Simulation summary

| crystal | space group | case | theory | result |
|---|---|---|---|---|
| As2BeGe | I-42d, no. 122 | - | PBE | bulk elastic modulus 69 GPa |
| KNaTe | Pnma | (001) surface, 4.7 Å film | PET-OMat-S (machine-learned potential) | γ_surf 0.22 J/m^2 |
| aluminum monoselenide | C2/m, no. 12 | - | GLLB-SC | calculated electronic band gap 2.41 eV |
| Co3Si | P6_3/mmc, no. 194 | (0001) facet, film thickness 7.8 Å | optB88-vdW | DOS near E_F (about ±0.2 eV) 1.556 states/eV per atom |